Simulation summary

Compound & System & Theory & Remark & Quadrupole coupling C_Q of ¹⁷O [MHz] \\
\hline
am-InGaZnO₄ & O atom (bonded to 1 In, 1 Ga and 1 Zn; 2.93 Å from the defect) at interstitial H (charge -1; as a hydroxyl; nearest metals In at 2.4 Å, Zn at 2.5 Å, Ga at 2.6 Å, Zn at 2.9 Å and In at 3.0 Å) & LAK on r2SCAN geometries & such values missed their lab check; a learned potential made the glass; the structure isn't a minimum in HSE06; it may ionize in a larger cell; metals trap two of the electrons, and in HSE06 such forms are almost never as stable as charge +1 & 5.02 \\